Computed values

Compound & Symmetry & Case & Method & Remark & Maximum zone-center phonon frequency (no LO-TO splitting) [cm-1] \\
\hline
MnCuNi2Al4 & P4/mmm & - & DFT-PBEsol & without LO-TO splitting & 359 \\
CdHgSTe & P3m1 & +1.5% biaxial strain in the (11-20) plane, other dimensions held & DFT (LDA) & without LO-TO splitting & 242 \\
tetragonal SrCuMnGe2 & I-4m2, No. 119 & - & DFT-r2SCAN & without LO-TO splitting & 236 \\
triclinic C9H11NO3 & P1, No. 1 & at 1 GPa & rVV10 & without LO-TO splitting & 3244 \\
trigonal CoAg3Sn4 & P-3m1, No. 164 & - & DFT-PBEsol & without LO-TO splitting & 225 \\
MnNi8Cu2 & C2/m & - & PET-OMat-S (machine-learned potential) & without LO-TO splitting & 269 \\
tetragonal Bi3Se3O2 & I4/mmm, No. 139 & - & SevenNet-0+D3(BJ) (machine-learned potential) & without LO-TO splitting & 402 \\
orthorhombic Lu5BiTe4 & Immm, No. 71 & - & PET-OMAD-S (machine-learned potential) & doubtful: it relaxed to a cell whose proportions differ from the given one's by over 8%; without LO-TO splitting & 135 \\